Calculated properties

| Crystal | System | Theory | Remark | Result |
|---|---|---|---|---|
| amorphous In-Ga-Zn oxide (In:Ga:Zn = 1:2:1) | O atom (of a hydroxyl; neighbours Ga at 1.87 Å (which has 4 O), Ga at 1.89 Å (5 O); H at 1.016 Å; 1.02 Å from the defect) at interstitial H (charge +1; as a hydroxyl; nearest metals Ga at 2.3 Å, Ga at 2.6 Å, In at 2.7 Å, Ga at 2.8 Å and In at 3.0 Å) | r²SCAN with half a core hole | such values missed their lab check; a learned potential made the glass | O K-edge onset energy relative to that of the same atom in the defect-free cell 1.68 eV; centre-of-gravity shift of the O K-edge absorption spectrum with respect to the same atom in the defect-free cell 1.37 eV |
| vacancy-compensated La-doped ZrO2 in the antipolar Pbca structure, 6.25% La on cation sites, 1.56% V_O on O sites | epitaxial constraint: polar phase (001), biaxial strain 0%, orientation of lowest energy for this phase, 1 SQS, Zr30La2O63 | r²SCAN+rVV10 | - | mean Bader net atomic charge on lanthanum 2.14 e; mean Bader net atomic charge on zirconium 2.68 e; mean Bader net atomic charge on oxygen -1.35 e |
| pristine monoclinic HfO2(001) | etch step PF3(g) → F (on 2 Hf) + PF2 (on 1 Hf and 1 O), with the surface's Hf-O parted (PF3 breaking its P-F bond), A = 1.06 nm² per surface cell | transition-state theory on ωB97M-V//r²SCAN+rVV10 | not checked against measurements; the surface is metastable, as it has a lower form | base-10 logarithm of the forward rate constant in s⁻¹ at 25 °C, with the adsorbed state as the initial state 11.0; base-10 logarithm of the forward rate constant in s⁻¹ at 250 °C, with the adsorbed state as the initial state 11.5; base-10 logarithm of the forward rate constant in s⁻¹ at 600 °C, with the adsorbed state as the initial state 11.8 |
| conversion of Ta(CH3O)2(NH2)* + H* to Ta(CH3O)(NH2)* + CH3OH* on the N termination of ε-TaN(10-11) | - | harmonic transition-state theory on RPBE//rev-vdW-DF2 | probably too high; only an estimate, as no saddle converged | 200 °C forward rate constant per site at unit coverages, log10(k/s⁻¹) -1.0; 300 °C forward rate constant per site at unit coverages, log10(k/s⁻¹) 1.8; 400 °C forward rate constant per site at unit coverages, log10(k/s⁻¹) 3.8; base-10 logarithm of the per-site reverse rate constant in s⁻¹ at 300 °C and unit coverages 10.9 |
| hydrogen ad-atom on a free-standing BiOCl sheet one layer thick | - | hybrid DFT (HSE06) | a further charge may be stable | most positive stable charge state 0.00 e; lower limit of the stable charge-state range -1 e |
| AlCpI2 adsorbed on Al-terminated NiAl(100) | - | rev-vdW-DF2 | this method missed its lab check; an adsorbate's ring lies on the surface, and has nearly left its metal | adsorption energy (negative values indicate binding) -3.48 eV; formation energy (reference phases: Al(s), CH4(g), HI(g), H2(g)) 0.40 eV |
| exchange reaction RhF6(g) + TiCl4(g) → RhClF5(g) + TiCl3F(g) | - | CCSD(T)//ωB97X-D3(BJ) | not checked against measurements | ΔH_rxn at 298 K -59.8 kJ/mol |
| amorphous In-Ga-Zn oxide (In:Ga:Zn = 2:1:1) | O atom (bonded to 2 In and 1 Zn; 3.17 Å from the defect) at an O vacancy (charge +2; the missing O was bonded to 2 In, 1 Ga and 1 Zn; nearest metals In at 2.1 Å, Ga at 2.4 Å, In at 2.7 Å, Zn at 2.7 Å and In at 3.5 Å) | DFT (r2SCAN) | not checked against measurements; a learned potential made the glass; without the cell's charged background, about 0.2 eV higher per unit of positive charge; with the core hole its sign may differ | initial-state contribution to the O 1s binding energy shift from the average over O atoms in the defect-free film -0.33 eV; initial-state O 1s core-level binding energy shift relative to the same atom in the defect-free structure -0.12 eV |
| amorphous indium zinc oxide with an atomic In:Zn ratio of 1:5 | Zn atom (bonded to 3 O; to 4 O without the defect; 1.80 Å from the defect) at an O vacancy (charge 0; the missing O was bonded to 4 Zn; nearest metals Zn at 1.7 Å, Zn at 1.8 Å, Zn at 1.9 Å, Zn at 2.1 Å and Zn at 3.2 Å) | LAK on r²SCAN geometries | such values missed their lab check; a learned potential made the glass; it may ionize in a larger cell | QCC C_Q for Zn-67 -8.6 MHz |
| initially bare Al(100), after adsorbing 12.6 I per nm² | reaction 1/2 I2(g) → I(surface), 1.27 nm² cell | RPBE//r²SCAN+rVV10 | r2SCAN+rVV10 missed its lab check; a lower structure may exist; a rebuilt layer, which a real surface needn't reach | mean energy change of the reaction on going from zero to this coverage -0.74 eV; mean differential reaction energy over the coverage step from 9.4 per nm² to this coverage -0.13 eV |
| amorphous gallium zinc oxide with an atomic Ga:Zn ratio of 5:1 | O atom (bonded to 2 Ga and 2 Zn; 3.67 Å from the defect) at interstitial H (charge -1; as a hydroxyl; nearest metals Ga at 2.4 Å, Ga at 2.6 Å, Zn at 2.6 Å, Ga at 2.7 Å and Zn at 2.9 Å) | HSE06 on r²SCAN geometries | such values missed their lab check; a learned potential made the glass; metals trap two of the electrons; includes a lasting rearrangement of the glass | ¹⁷O quadrupole coupling C_Q (eQV_zz/h) -3.25 MHz |
| SiH4 adsorbed on Si-terminated NbSi2(10-12) precovered with 5.2 I per nm² | lateral cell area: 1.53 nm² | rev-vdW-DF2 | this method missed its lab check on clean surfaces; the layer rearranges into a higher form than its reference, and a lower one may exist; an adsorbed state may be short-lived | adsorption energy difference from the bare surface (positive if weaker) 0.50 eV |